Calculated properties

1. Y2Ta3NbGe4 (yttrium tantalum niobium germanide) [C222, No. 21]: r²SCAN density of states within about 0.4 eV of the Fermi level 0.294 states/eV per atom, energy of mixing from YTa2Ge2 and YNb2Ge2 in the I4/mmm structure 0.269 meV/atom
2. intermetallic Hf2PdAu3 [P4mm, No. 99]: optPBE-vdW density of states within about 0.4 eV of the Fermi level 0.350 states/eV per atom
3. intermetallic Ag3CuAl2 [P3m1, No. 156]: LDA density of states within about 0.4 eV of the Fermi level 0.296 states/eV per atom
4. intermetallic VRh3 [P63/mmc, No. 194], point defect Vac(Rh)^×, 24-atom cell: MVS density of states within about 0.4 eV of the Fermi level 0.884 states/eV per atom
5. Na2InGaSe4 (sodium indium gallium selenide) [I-4, No. 82]: HSE lattice constant a 6.644 Å, lattice constant c 10.44 Å, density 3.937 g/cm³, mean distance to the nearest neighbour 2.558 Å, shortest distance between two atoms 2.415 Å
6. VCo2Si3 [R3m]: PET-OMat-S (machine-learned potential) bulk modulus 169 GPa
7. Mg4Pt2Ag [R-3m], neutral H interstitial, 28-atom cell, from the pure elements: r²SCAN formation energy 0.0 eV
8. Au2SiO3 [Cc]: r²SCAN formation energy -1.3 eV per atom